{"formula": "Ca-Y-Cu-Zn compound CaY₅Cu₂Zn₂", "sg": "P4/mmm, No. 123", "xc": "DFT (r2SCAN)", "density [g/cc]": 4.98, "energy above the lowest-energy combination of other phases [meV atom⁻¹]": 45, "cohesive energy E_c [eV atom⁻¹]": 3.55, "Fermi-level density of states [per eV per atom]": 0.82}
{"formula": "Li-Pd-Cu compound LiPdCu₄", "sg": "Pmma, No. 51", "xc": "DFT (r2SCAN)", "density [g/cc]": 8.40, "energy above the lowest-energy combination of other phases [meV atom⁻¹]": 15, "cohesive energy E_c [eV atom⁻¹]": 3.67, "Fermi-level density of states [per eV per atom]": 0.28}
{"formula": "Al₁₂O₂₁Sr₈Te₂", "sg": "Pm, No. 6", "xc": "DFT (r2SCAN)", "calculated Kane parameter E_p for the transition across the lowest direct bandgap [eV]": 0.73}
{"formula": "Li2Tm2Zn15", "sg": "R-3m", "xc": "DFT (r2SCAN)", "formation energy from the elements [eV atom⁻¹]": -0.3}
{"formula": "lanthanum cobalt gallium oxide La₂CoGaO₆", "sg": "R-3, No. 148", "case": "non-spin-polarized", "xc": "r2SCAN+U", "bulk modulus K [GPa]": 195}
{"formula": "Bi₂Sb₂Se₃", "sg": "R-3m, No. 166", "xc": "DFT (r2SCAN)", "total magnetic moment per atom [Bohr magnetons per atom]": 0.0}
{"formula": "double perovskite Cl₆Cs₂NaSc", "sg": "Fm-3m, No. 225", "xc": "r2SCAN+rVV10, averaged at 300 K", "average hole effective mass [m₀]": 2.33}
{"formula": "scandium beryllium aluminum silicide ScBeAlSi₂", "sg": "P3m1, No. 156", "xc": "DFT (r2SCAN)", "ρ(300 K) [μΩ cm]": 26}